First-principles data

Crystal & Space group & Case & Method & Remark & Result & experiment \\
\hline
Sb$_3$As$_5$Se$_{12}$ & Pm, No. 6 & - & PET-OMat-S+D3(BJ) (machine-learned potential) & - & volume 25.0 Å³ per atom & - \\
Hf$_5$ZrO$_2$ & C2, No. 5 & - & GGA-PBEsol & - & formation energy -1.47 eV per atom & - \\
CsBrF & I4/mmm & - & HSE06 & - & volume 31.7 Å³ per atom & - \\
Cs$_2$MgI$_4$ & I4/mmm, No. 139 & (100) surface, 11.6 Å thick layer & r²SCAN & - & surface energy 0.12 J/m² & - \\
LiCl & P63/mmc & (11-20) surface, 10.6 Å film & HSE06 & - & calculated band gap 7.37 eV & bulk LiCl (NaCl structure, Fm-3m): band gap 9.4 eV \\
MgGa2SeSTe2 & P1 & - & GGA-PBEsol & doubtful & hole mass (harmonic mean over directions) 0.719 m_e & - \\
Pb$_6$Se$_5$Te & P-3m1, No. 164 & point defect Bi$_\text{Pb}$ (site 1 of 3), 1-in-18 replacement & r²SCAN & - & substitution energy 1.31 eV & - \\
rhombohedral perovskite LaGaO$_3$ & - & - & GGA-PBEsol & - & mean electron effective mass 0.49 electron masses & - \\
Pt2Pd5Al & Pbam & neutral N interstitial, 32-atom cell & GGA-PBEsol & - & density of states within about 0.4 eV of the Fermi level 0.904 states/eV per atom & - \\
VNICl$_3$ & - & point defect S$_\text{Cl}$ (site 3 of 3) in a sheet, with 5.56% sulfur & optPBE-vdW & doubtful & electron affinity 6.28 eV & - \\
CaLaAgSi$_3$ & Fmmm, No. 69 & - & LDA & - & density of states within about 0.4 eV of the Fermi level 0.368 states/eV per atom & - \\
Tl$_3$TaS$_3$Se & R3m, No. 160 & point defect V$_\text{S}^{×}$, 32-atom supercell & HSE06 & - & calculated widest gap near the Fermi level 1.216 eV; calculated gap between filled and empty levels 1.127 eV & - \\
Y$_2$HfRh$_2$ & P4/mbm, No. 127 & (100) surface, 10.4 Å thick layer & GGA-PBEsol & - & surface energy 1.90 J/m² & - \\
Tl$_2$CrFeF$_6$ & I4/mmm, No. 139 & point defect Zn$_\text{Tl}$, 1-in-6 replacement & r²SCAN & - & lattice constant a 5.870 Å; lattice constant c 8.417 Å; mean distance from the doped site to its 12 nearest neighbours 3.010 Å; change in volume per atom -3.609 % & - \\
BaCuBSe$_3$ & C2/m, No. 12 & (100) surface, 10.3 Å thick layer & GGA-PBEsol & - & mean distance to the nearest neighbour 2.230 Å; distance between the film's outermost nuclei 9.964 Å; shortest distance between two atoms 1.900 Å & - \\
TaNi$_6$Cu$_5$ & P2/m, No. 10 & (001) surface, 6.1 Å thick layer & HSE06 & doubtful: it includes the strain energy of another functional's geometry & surface energy 1.56 J/m² & - \\